| crystal | symmetry | case | functional | remark | p-projected spin magnetization within the atom's PAW sphere [electrons] |
|---|---|---|---|---|---|
| wurtzite AlN | P63mc | Ca on Al's site next to Zn on Al's site, charge +1, spin 3/2, about Cs symmetry, nucleus: N with 3 Al at 1.90 to 1.95 Å and 1 Ca at 2.22 Å, with the most spin, mean of 2 alike | HSE06 hybrid DFT | a state with opposed spins is lower; the ground state is unsure | 0.489 |
| corundum (Al2O3) | - | interstitial Pt, charge -1, spin 1/2, about C1 symmetry, nucleus: O with 3 Al at 1.81 to 1.94 Å and 1 Pt at 2.23 Å, 2.23 Å from the atom with the most spin | HSE06 hybrid DFT | this charge is never the stable one | 0.118 |
| monoclinic HfO2 | - | N-Li pair (N_O–Li_i), charge -1, spin 1/2, on the O site with 4 Hf at a mean 2.20 Å, about C1 symmetry, nucleus: O with 1 Li at 2.03 Å and 4 Hf at 2.14 to 2.30 Å, 3.93 Å from the atom with the most spin | HSE06 hybrid DFT | this charge is never the stable one | 0.012 |
| beta-Ga2O3 | C2/m | Fe on Ga's site next to Si on Ga's site, charge +1, spin 5/2, on the Ga site with 4 O at a mean 1.84 Å and the Ga site with 6 O at a mean 2.00 Å, about Cs symmetry, nucleus: O with 2 Ga at 1.83 to 1.94 Å and 1 Fe at 1.95 Å, 1.95 Å from the atom with the most spin, mean of 2 alike | HSE06 hybrid DFT | - | 0.110 |